First-principles data

- monoclinic ZrO2 [P21/c], W on Zr's site, charge 0, spin 1, about C1 symmetry, nucleus: Zr with 7 O at 2.06 to 2.26 Å, 3.45 Å from the atom with the most spin: PBEsol on HSE06 geometries (remark: hardly checked against measurements for such a metal; the isotropic part is numerically unsure by about 3 MHz; the isotropic part lacks core polarization) ⁹¹Zr Fermi contact term A_iso -6.57 MHz
- ordered Hf₀.₅Zr₀.₅O₂ [Pc, no. 7], pair made of Ga on the Hf site and Ga on the Hf site, polar orthorhombic phase, Hf and Zr in alternate (001) planes, charge -1, spin 1/2, about C1 symmetry, nucleus: Zr with 7 O at 2.03 to 2.29 Å, 2.19 Å from the atom with the most spin: r²SCAN on HSE06 geometries (remark: this charge is never the stable one; the isotropic part is numerically unsure by about 3 MHz; the isotropic part lacks core polarization; in a test radical the isotropic part was over 25% off the all-electron value) ⁹¹Zr Fermi contact term A_iso 5.55 MHz